First-principles data

scheelite-type UGeO4, (001) facet, film 5.5 angstroms in thickness / PBEsol+SOC / maximum local spin moment: 1.568 μ_B / magnitude of the largest atomic orbital magnetic moment: 2.136 μ_B